Calculated properties

We ran r2SCAN+rVV10 on the band of the torsion of OH bonded to Si (one mode per cell) at the reacting site after the step O-H* + SiH3(NiPr2) → O-SiH3* + HNiPr2 on a-SiO2 terminated by OH at an areal density of 4.1 nm⁻² (simulation cell of 1.5 nm²) (remark: not checked against measurements; one small patch, and a learned potential made the glass; the product may have lower forms; less sure, as it couples to atoms that were held) and found that its integrated IR absorption intensity per cell, polarised along the surface normal is 21 km/mol.